Calculated properties

Crystal & Space group & Functional & Mean atomic volume [Å³ per atom] \\
\hline
HfTi$_{2}$V$_{3}$N$_{6}$ & C2/m, monoclinic & DFT-r2SCAN & 9 \\
Fe$_{2}$Ni & P$\bar{3}$m1, trigonal & PET-OMat-S (machine-learned potential) & 11 \\